Calculated properties

## InGaN2 (P3m1), (11-20) surface, 5.0 Å film
DFT-LDA results
⟨dNN⟩: 1.919 Å
vertical distance between the film's topmost and bottommost nuclei: 3.545 Å
shortest interatomic distance: 1.829 Å

## aluminum gallium arsenide (AlGa3As4) (Cm), (010) facet, t_film = 4.0 Å
DFT-LDA results
⟨dNN⟩: 2.382 Å
vertical distance between the film's topmost and bottommost nuclei: 2.477 Å
shortest interatomic distance: 2.377 Å